First-principles data

r²SCAN+rVV10 run on t-Hf₀.₅Zr₀.₅O₂ (P42/nmc) with 3.12% C on the anion sites and 3.12% compensating O vacancies (per O site), relaxed lattice parameters and positions (zero stress), one Hf₁₆Zr₁₆C₂O₆₀ SQS, no configurational averaging (remark: this method missed its lab check) finished: mean static relative permittivity at constant strain = 42.1, smallest eigenvalue of the static ε_r tensor at zero strain change = 20.4, middle principal static relative permittivity at fixed strain = 48.2, largest principal low-frequency dielectric constant, clamped (fixed strain) = 57.7
optB88-vdW//rev-vdW-DF2 run on conversion of adsorbed Pt(CH₂CHCH₂)₂ and adsorbed oxygen into adsorbed Pt(CH₂CHCH₂) and adsorbed CH₂CH(CH₂)O on Pt(111) (remark: the same calculation in rev-vdW-DF2 missed its lab check; a much lower path may exist; only an estimate, as no saddle converged) finished: reaction barrier referenced to the separately adsorbed reactants = 2.24 eV
r²SCAN+rVV10 run on bilayer of H-MoSTe (S-Mo-Te from the bottom) midway between AbA BcB and AbA CaC stacking, stacking notation starts at the bottom, capitals mark anions (remark: not checked against measurements; rough, as the gap is nearly or fully closed) finished: ΔE relative to AbA BcB stacking = 22.87 meV per unit cell, d_int (distance between the layers' facing atomic planes) = 3.420 Å, ΔV (top vacuum − bottom vacuum) = 2601.7 mV
r2SCAN run on amorphous 3:1:1 indium-gallium-zinc oxide, O atom (bonded to 1 In, 1 Ga and 1 Zn; 2.92 Å from the defect) at an O vacancy (charge 0; the missing O was bonded to 4 In; nearest metals In at 1.8 Å, In at 2.1 Å, In at 2.4 Å, In at 2.6 Å and In at 3.8 Å) (remark: such values missed their lab check; a learned potential made the glass) finished: ¹⁷O quadrupole coupling constant (C_Q) = 4.58 MHz, quadrupolar asymmetry parameter η_Q = 0.75
ωB97M-V/SMD//B3LYP-D4 run on first intermediate in the aqueous oxidation of the Ge-Ge bond of GeH(GeH3)(OH)-GeH3 (a cluster model of germanium) by H2SO5, 3 further explicit waters, etchant at 1 mol/L, its parts already together, multistep oxidation; at this point: adduct finished: Ge-Ge WBO (bond to leaving group) = 0.97, IAO-derived charge of the germanium center = 0.50 e, leaving-germanium IAO charge = 0.31 e
HSE06 ΔSCF on r²SCAN+rVV10 geometries run on bare Ge(100) p(2×2) surface with tilted dimers, C atom (bonded to 2 H and 2 C; one of 2 alike) of intact adsorbed Ru(EtCp)2, coverage = 0.78/nm2 (remark: not checked against measurements; partly dissociated, with a bond stretched by over 18%) finished: core-level C 1s binding-energy shift (relative to C bonded to 2 H and 2 C in gaseous Ru(EtCp)2) = -0.34 eV
r²SCAN on HSE06 geometries run on monoclinic ZrO₂ (P2₁/c), Ru replacing Zr (RuZr), charge -1, spin 1/2, about C1 symmetry, nucleus: Zr with 7 O at 2.05 to 2.27 Å, 3.17 Å from the atom with the most spin (remark: hardly checked against measurements for such a metal; the isotropic part is numerically unsure by about 3 MHz; the isotropic part lacks core polarization; in a test radical the isotropic part was over 25% off the all-electron value) finished: isotropic component of the ⁹¹Zr hyperfine tensor = -11.9 MHz
r²SCAN+rVV10 run on free-standing (100) ZnO slab (bct, P42/mnm) comprising 6 cation layers, 2×1 slab supercell, top and bottom each binding 2 HF per 36 Å² cell, (hkl) in the 5.5 × 5.5 × 3.3 Å setting (remark: not checked against measurements; sensitive to the arrangement of H; the k-mesh can miss a band edge) finished: ionization energy averaged over both surfaces = 7.17 eV, electron affinity χ (two-surface average) = 5.66 eV, calculated energy gap (counting any surface states) = 1.51 eV